First-principles data

compound	functional	Seebeck coefficient α at 600 K without doping [uV/K]	Seebeck coefficient α at 900 K without doping [uV/K]
3R-indium monoselenide	HSE06+SOC	-416	-289